MgHf2Co2Ir2Al (space group P-4m2) / DFT (r2SCAN) / magnetic moment: 0.00 μ_B/atom
NaPb2CeTe4 (space group P2/m, no. 10) / r2SCAN+rVV10 / magnetic moment: 0.12 μ_B/atom